Simulation summary

When the Ca–Cl complex (CaZr–ClO) in monoclinic ZrO₂ [P2₁/c] (charge -2, spin 1/2, on the O site with 3 Zr at a mean 2.09 Å, about C1 symmetry, nucleus: Zr with 7 O at 2.06 to 2.29 Å, 5.56 Å from the atom with the most spin) is calculated with PBEsol on HSE06 geometries (remark: hardly checked against measurements for such a metal; much of the isotropic part may be the PAW potential's error; the isotropic part is numerically unsure by about 3 MHz; the orbital term is left out, and may be large; the isotropic part lacks core polarization), the isotropic ⁹¹Zr hyperfine coupling a is -6.24 MHz.